Computed values

An Ir-for-Ti substitution in tetragonal SrTiO3 (charge +1, spin 1, about C1 symmetry, nucleus: Sr with 12 O at 2.64 to 2.87 Å, 3.4 Å from the atom with the most spin) was studied in DD-PBE0 on HSE06 geometries (remark: some of the distortion may be the host's own; the isotropic part lacks core polarization), where its isotropic hyperfine interaction constant A_iso for ⁸⁷Sr equals -0.79 MHz and its ⁸⁷Sr anisotropic hyperfine coupling b (A∥ = a + 2b) equals -0.19 MHz.

Sr on Hf's site next to Y on Hf's site in HfZrO4 (Pc) (polar orthorhombic phase, Hf and Zr in alternate (001) planes, charge 0, spin 1/2, about C1 symmetry, nucleus: Sr with 8 O at 2.34 to 2.86 Å, part of the defect, 2.45 Å from the atom with the most spin) was studied in r²SCAN on HSE06 geometries (remark: a lower, rearranged state exists; the isotropic part lacks core polarization), where its isotropic hyperfine interaction constant A_iso for ⁸⁷Sr equals 0.90 MHz and its ⁸⁷Sr anisotropic hyperfine coupling b (A∥ = a + 2b) equals -0.63 MHz.

A Sr-for-La substitution next to H in an interstitial position in hexagonal La2O3 (P-3m1) (charge -1, spin 1/2, about Cs symmetry, nucleus: Sr with 7 O at 2.44 to 2.87 Å and 1 H at 2.71 Å, part of the defect, 2.71 Å from the atom with the most spin) was studied in r²SCAN on HSE06 geometries (remark: this charge is never the stable one; the isotropic part lacks core polarization), where its isotropic hyperfine interaction constant A_iso for ⁸⁷Sr equals 4.18 MHz and its ⁸⁷Sr anisotropic hyperfine coupling b (A∥ = a + 2b) equals -0.07 MHz.

A Sr-for-Hf substitution next to a W-for-Hf substitution in m-HfO2 (charge -1, spin 1/2, about C1 symmetry, nucleus: Sr with 7 O at 2.28 to 2.46 Å, part of the defect, 3.32 Å from the atom with the most spin) was studied in DD-PBE0 on HSE06 geometries (remark: the isotropic part lacks core polarization), where its isotropic hyperfine interaction constant A_iso for ⁸⁷Sr equals -1.94 MHz and its ⁸⁷Sr anisotropic hyperfine coupling b (A∥ = a + 2b) equals -0.25 MHz.